First-principles data

According to r2SCAN, Sc$_{6}$Au$_{4}$AlIn [I4/mmm] has an E$_{f}$ of -0.75 eV per atom.
At the PBEsol level, Ta$_{3}$Mo$_{5}$ [P4mm] shows an E$_{f}$ of -0.13 eV per atom.
According to rev-vdW-DF2, ordered Sn$_{0.25}$Ge$_{0.125}$Si$_{0.625}$ [Pmm2] has an E$_{f}$ of 0.10 eV per atom.
According to r2SCAN, LuGa$_{3}$SiGe$_{3}$O$_{14}$ [C2/m] has an E$_{f}$ of -2.15 eV per atom.
According to PBEsol, Zn3Cd2In2S8 [F222] has an E$_{f}$ of -0.67 eV per atom.
At the SevenNet-l3i5 (machine-learned potential) level, Rb$_{2}$NaLiTe$_{2}$ [P$\bar{4}$m2] shows an E$_{f}$ of -1.03 eV per atom.
According to N12, LiCaIrH6 [F-43m] has an E$_{f}$ of -0.42 eV per atom.
According to PET-MAD-S 1.6 (machine-learned potential), ordered GaSb$_{0.25}$P$_{0.75}$ [P$\bar{4}$3m] has an E$_{f}$ of -0.38 eV per atom.
According to SG4, Ba$_{3}$TaN$_{3}$ [Cmcm] (remark: doubtful: it includes the strain energy of another functional's geometry) has an E$_{f}$ of -0.78 eV per atom.
According to PBEsol, ZrCdIn$_{2}$ [P4/mmm] has an E$_{f}$ of -0.30 eV per atom.
According to HSE06, CoAg$_{7}$ [Fmmm] has an E$_{f}$ of 0.04 eV per atom.
According to HSE06, Ag$_{3}$AsSe$_{4}$ [P$\bar{4}$3m] has an E$_{f}$ of -0.11 eV per atom.
According to LDA, NbRh4Al5 [P4/mmm] has an E$_{f}$ of -0.94 eV per atom.
According to LDA, In$_{3}$P$_{2}$As [Cm] (remark: doubtful: it includes the strain energy of another functional's geometry) has an E$_{f}$ of -0.20 eV per atom.
According to HSE06, ScLa [P$\bar{3}$m1] has an E$_{f}$ of 0.07 eV per atom.
At the HSE06 level, AlRuGa [Cmcm] shows an E$_{f}$ of -0.69 eV per atom.